Computed values

formula	system	method	remark	E_ads of the molecule (negative = bound) [eV]
clean W(110)	MoCl5 adsorbed on a full inhibitor layer of CF3COOH (bound by CF3COOH → C2OF3* + O* + ½ H2; 3.4 per nm²), less one molecule per cell,, lateral cell area: 1.48 nm²	rev-vdW-DF2//r²SCAN+rVV10	not checked against measurements	-2.06
bare Ru(0001)	(1-ethyl-1,4-cyclohexadiene)(ethylbenzene)ruthenium adsorbed on a full inhibitor layer of acetylacetone (enol) (bound by Hacac → C5H7O2* + ½ H2; 2.5 per nm²), 1.57 nm² cell	rev-vdW-DF2//r²SCAN+rVV10	not checked against measurements	-0.91